First-principles data

With HSE06 ΔSCF on r2SCAN+rVV10 geometries, we obtain for a surface Si atom (bonded to Si and 2 Ge, and to Si of the adsorbate; 1.6 Å below the adsorbate-free surface's top heavy atom) beside reacted Si2H6 (split into SiH3 (on Si) and H4OSi (with OH from the slab, with no bond to the surface)) on Si0.5Ge0.5(100), with OH on each dimer's Si and H on its Ge, on alternate sides of the row (coverage 0.82 per nm²) (remark: its lab check passed, but had no case like this; one random arrangement of the alloy; other products may be lower) a Si 2p3/2 BE (vs. E$_{vac}$ of the adsorbate-free surface, one-point calibration to experiment) of 103.78 eV and a Si 2p3/2 binding energy shift relative to the substrate peak of 0.05 eV.
Calculations on a surface Si atom (bonded to O and 2 C, and to O of the adsorbate; 1.3 Å below the adsorbate-free surface's top heavy atom) beside reacted tBuCOOH (turned into C6H13O2 (with CH3 from the slab, on Si)) on amorphous SiO$_{2}$ with surface densities of 2.1 OSi(CH3)3 and 2.1 OH per nm² (adsorption density 0.69 nm⁻²) with HSE06 ΔSCF on r2SCAN+rVV10 geometries (remark: its lab check passed, but had no case like this; one small patch, and a learned potential made the glass; the surface is metastable, as it has a lower form; other products may be lower) yield a Si 2p3/2 BE (vs. E$_{vac}$ of the adsorbate-free surface, one-point calibration to experiment) of 106.15 eV and a Si 2p3/2 binding energy shift relative to the substrate peak of -2.27 eV.